Computed values

Formula; Space group; System; Method; Result
Be4TeO7; F-43m; Cl substituting for O (4-fold site), 1 in 28; PBEsol; "length of lattice vector a 7.706 angstrom; average bond length at the dopant site (4 nearest neighbors) 1.972 angstrom; volume change per atom 4.060 %"
Mg5ZnO6; C2/m; (100) surface, 19.2 Å film; PBE; surface energy γ 0.87 J m-2
O9Re2W; P-3m1; -; LDA; "mass per unit volume 7.274 g cm⁻³; mean interatomic distance between tungsten and its 6 nearest neighbouring atoms 1.896 angstrom"
MoReS2Se2; Cm; sheet, 1 layer; PBE+rVV10L; density of states N(E) averaged over approximately E_F ± 0.2 eV 0.480 states/eV per atom